Computed values

HSE06 on r²SCAN geometries run on a-InGaZnO4 model prepared by cooling at 3 K/ps, O atom (bonded to 2 Ga and 1 Zn at 1.83 to 1.97 Å), quenched, defect-free, sample ID 8 (remark: such values missed their lab check; a learned potential made the glass) finished: quadrupole coupling C_Q of ¹⁷O = 4.63 MHz
optB88-vdW//r²SCAN+rVV10 run on a-SiO2 slab with 4.1 surface OH per nm², reaction [C2H3O2]* + Ru(dmpd)2 → dmpd* + [C2H3O2]Ru(dmpd) (Ru(dmpd)2 = bis(2,4-dimethylpentadienyl)ruthenium) at a full inhibitor layer of acetic acid (bound by AcOH + OH* → C2H3O2* + H2O; 3.4 per nm²), less one molecule per cell,, 1.45 nm² surface unit cell (remark: not checked against measurements; one patch of a glass that a learned potential made; the slab has a lower form) finished: reaction energy (from the separated reactants to the separated products) = 1.39 eV